{"compound": "MgSnPb3Se3Te2", "space_group": "Cm", "method": "PBE", "mean atomic volume [Å³ per atom]": 30.3}
{"compound": "B2 TiRu", "system": "(110) face, 8.6 Å film", "method": "r2SCAN+rVV10", "remark": "doubtful: it includes the strain energy of another functional's geometry", "specific surface energy [J m⁻²]": 3.08}
{"compound": "Ti2InC", "space_group": "P63/mmc", "system": "neutral C vacancy, 32-atom cell, from the pure elements", "method": "PBE", "defect formation enthalpy ΔH_f [eV]": 3.28}
{"compound": "ordered Hf0.5Zr0.5Si", "space_group": "P2_1/m", "method": "PBE", "shortest interatomic distance d_min [angstrom]": 2.471}